Simulation summary

Formula; Space group; Case; Method; Result
WZrSi2; P21/m, No. 11; -; HSE06; electronic density of states near the Fermi level (within about 0.2 eV) 0.213 states/eV per atom
HfSi; Cmcm, No. 63; keeping the TiSi lattice; rev-vdW-DF2; "electronic density of states near the Fermi level (within about 0.2 eV) 0.227 states/eV per atom; average Fermi velocity 5.871 10⁵ m/s"
Ir5Pt3; P4/mmm, No. 123; -; PBEsol+SOC; electronic density of states near the Fermi level (within about 0.2 eV) 1.308 states/eV per atom
CSi3; Pmn21, No. 31; -; r²SCAN+SOC; electronic density of states near the Fermi level (within about 0.2 eV) 0.079 states/eV per atom
Ta2Ti2GeSi; P4mm, No. 99; -; r2SCAN; electronic density of states near the Fermi level (within about 0.2 eV) 0.519 states/eV per atom
Li3Tl; Fm-3m, No. 225; -0.5% isotropic strain within the (111) plane; r2SCAN; "electronic density of states near the Fermi level (within about 0.2 eV) 0.362 states/eV per atom; average Fermi velocity 9.132 10⁵ m/s; strain-induced change in total energy 0.158 meV/atom; average of the two in-plane principal stresses (tension taken as positive) -0.316 GPa"
ε-Cu3Sn; Pmmn; -0.8% biaxial strain in the (001) plane; r2SCAN; "electronic density of states near the Fermi level (within about 0.2 eV) 0.257 states/eV per atom; strain-induced change in total energy 0.957 meV/atom; average of the two in-plane principal stresses (tension taken as positive) -1.218 GPa"
HfV3P2; I4mm; -; r²SCAN+SOC; electronic density of states near the Fermi level (within about 0.2 eV) 0.716 states/eV per atom